{"compound": "ordered Sn0.25Si0.75O2", "space_group": "Immm, No. 71", "method": "HSE06@PBE", "computed width of the largest electronic gap close to E_F [eV]": 5.252, "computed ε(lowest unoccupied) − ε(highest occupied) [eV]": 5.252}